## Sc4Ag2CuAl in R-3m, (11-20) surface, 9.5 Å film
HISS results
work function Φ: 3.71 eV

## BaMgLaRuO6 in I-4, Cs substituting for Ba, 1 in 4
sX-LDA results
remark: not the ground state; doubtful: the cells may be in different spin or electronic states, so their differences needn't come from the stated change
calculated widest gap in the density of states around EF: 2.329 eV
maximum atom-resolved spin moment: 2.355 μ_B

## rhombohedral Ba₄N₂FBr in R-3m, S substituting for N (SN), 1 out of 8
vdW-DF2 results
remark: doubtful
total spin moment per cell: 0.000 μ_B
maximum atom-resolved spin moment: 0.000 μ_B

## hexagonal ScPtNiGa in P-6m2, (11-20) surface plane, 6.2 Å thin film
MACE-MPA-0 (machine-learned potential) results
surface formation energy: 1.37 J/m^2